First-principles data

PBEsol on HSE06 geometries run on monoclinic HfO₂ (P2₁/c), defect pair of La at the Hf position and an interstitial Cu atom (La_Hf–Cuᵢ), charge -1, spin 1/2, about C1 symmetry, nucleus: Hf with 7 O at 2.03 to 2.29 Å, 4.31 Å from the atom with the most spin (remark: this charge is never the stable one) finished: Voronoi atomic spin population ρ = 0.024 electrons
r2SCAN on HSE06 geometries run on C (Fd-3m), Si on C's site next to a vacancy of C, charge 0, spin 1, about D3d symmetry, nucleus: C with 4 C at 1.54 to 1.56 Å, 2.49 Å from the atom with the most spin, mean of 6 alike finished: Voronoi atomic spin population ρ = 0.015 electrons